Calculated properties

When a bromine substitutional on selenium (site 5 of 5) in Ta2Pt2Se5Te3 [#156] (substitution level 1/20) is calculated with r2SCAN+D3(BJ), the N(E) within ~0.4 eV of EF is 0.402 states/eV per atom.
We ran PBEsol on a lithium substitutional on platinum in L12 PtCu3 (substitution level 1/8) and found that its N(E) within ~0.4 eV of EF is 0.411 states/eV per atom.
When a neutral vacancy on the carbon sublattice in Ti4SiC2Sb [#187] (calculated in a cell of 32 atoms) is calculated with r2SCAN+SOC, the N(E) within ~0.4 eV of EF is 0.555 states/eV per atom.
When PuO2 (plutonium oxide) [#225] is calculated with HSE06 (remark: doubtful), the N(E) within ~0.4 eV of EF is 0.596 states/eV per atom and the spin polarization around the Fermi energy is 100 %.